{"formula": "RhAl", "sg": "Pm-3m, No. 221", "case": "B in an interstitial position, lowest-energy site, B coordinated by 2 Rh and 4 Al", "xc": "r2SCAN", "remark": "rough, from a coarse k-mesh", "relaxation volume [Å³]": 14.0}
{"formula": "α-quartz SiO₂", "case": "complex of Cu in an interstitial position and a N atom occupying an O lattice site, charge +1, spin 1/2, about C1 symmetry, nucleus: Cu with 1 N at 1.82 Å and 3 O at 1.93 to 2.31 Å, part of the defect and with the most spin", "xc": "DD-PBE0 on HSE06 geometries", "remark": "not checked against measurements", "quadrupole coupling eQVzz/h of ⁶³Cu [MHz]": -78.1}
{"formula": "otherwise H-covered Si(001)-2×1 with rebonded SB steps", "case": "reaction GeCl4(g) → GeCl3* + Cl* (dissociative adsorption) at two neighbouring rebonded atoms at a step's foot (bare Si and bare Si), 4.73 nm² cell", "xc": "rev-vdW-DF2//r2SCAN+rVV10", "remark": "r2SCAN+rVV10 missed its lab check on barriers; a lower path may exist", "activation barrier (from the adsorbed state) [eV]": 0.02, "transition-state energy (relative to the separated reactants) [eV]": -0.41, "reverse barrier [eV]": 3.03, "overall barrier (largest rise from any state to a later one) [eV]": 0.02}
{"formula": "a-In–Ga–Zn–O with cation ratio In:Ga:Zn = 4:2:3", "case": "O atom (bonded to 1 In, 1 Ga and 2 Zn at 1.88 to 2.34 Å), pristine, quenched model 3", "xc": "HSE06 on r2SCAN geometries", "remark": "such values missed their lab check; a learned potential made the glass", "quadrupole coupling C_Q of ¹⁷O [MHz]": -1.36}
{"formula": "a-Si₃N₄ surface bearing 4.3 NH₂ groups and 4.3 NH groups per nm²", "case": "reaction N-H* + MoCl5 → N-MoCl4* + HCl at a full inhibitor layer of CF3C2H4SH (bound by CF3C2H4SH + NH2* → C3H4SF3* + NH3; 3.4 per nm²), less one molecule per cell,, cell footprint 1.16 nm², gas pressure set to 10 Pa", "xc": "transition-state theory on optB88-vdW//r2SCAN+rVV10", "remark": "not checked against measurements; from a constrained structure, not a true saddle; its edge-sharing tetrahedra may be unusually reactive; one patch of a glass that a learned potential made; the reference layer relaxed to a lower form; the slab has a lower form; with estimated vibrations", "log10 of the net rate per site in s⁻¹, ignoring competing reactions (250 °C)": 0.3, "log10 of the net rate per site in s⁻¹, ignoring competing reactions (400 °C)": -0.3, "log10 of the net rate per site in s⁻¹, ignoring competing reactions (550 °C)": -0.6}
{"formula": "reaction Ti(N(CH3)2)(Cp)* → Ti(N(CH3)2)* + (Cp)* on Si-terminated C49-TiSi2(021) (axes a < c < b)", "xc": "harmonic transition-state theory on RPBE//rev-vdW-DF2", "log10 of the forward rate constant in s⁻¹ (200 °C)": 2.8, "log10 of the forward rate constant in s⁻¹ (300 °C)": 4.9, "log10 of the forward rate constant in s⁻¹ (400 °C)": 6.3, "log10 of the backward rate constant in s⁻¹ (300 °C, per site at unit coverages)": 6.8}
{"formula": "Sn dissolved interstitially in low-k organosilicate glass (SiCOH) with two CH3 groups for every three Si", "case": "q = 0, cell-to-cell mean", "xc": "r2SCAN", "remark": "the glass is a bond-switching model", "Bader charge of Sn (at the transition state of migration) [e]": 0.59, "net spin moment (at the transition state of migration) [μB]": 0, "distance from Sn to its nearest atom (at the transition state of migration) [Å]": 1.82, "strain energy of the glass (at the transition state of migration) [eV]": 3.28}
{"formula": "hexagonal BN", "case": "Cu atom occupying a B lattice site, under the most favourable growth conditions for the dopant, Δμ_Cu = 0 eV and Δμ_B = -1.77 eV relative to the elemental phases", "xc": "r2SCAN+rVV10 with HSE06 band edges", "remark": "not converged with the cell's size; not checked against measurements", "formation energy with Fermi level at valence band top (charge +2) [eV]": 5.99, "formation energy with Fermi level at valence band top (charge +1) [eV]": 5.23, "formation energy with Fermi level at valence band top (charge 0) [eV]": 5.78, "formation energy with Fermi level at valence band top (charge -1) [eV]": 8.87, "formation energy with Fermi level at valence band top (charge -2) [eV]": 13.25, "formation energy with Fermi level in mid gap [eV]": 5.78}